Computed values

Nb₂CSi in P6₃/mmc; DFT (PBEsol); compression modulus 221 GPa
CdHg₃Zn₂Te₆ in P3m1; DFT (PBEsol); compression modulus 43 GPa
RbKNa₂Se₂ in P4mm; PBEsol+D3(BJ)-ATM; compression modulus 25 GPa
LaGeTaO₆ in P3̄1c; DFT (PBEsol); compression modulus 150 GPa
Sc3H2FBr3I3 in Cm; SevenNet-l3i5+D3(BJ) (machine-learned potential); compression modulus 28 GPa
Y₄AuZn₂Al in R3̄m; PET-OMat-S (machine-learned potential); compression modulus 64 GPa
LaZnPO in R3̄m; DFT (PBEsol); compression modulus 101 GPa
Ti2Pt2InBi in I-42d; PET-MAD-S 1.6+D3(BJ) (machine-learned potential); compression modulus 130 GPa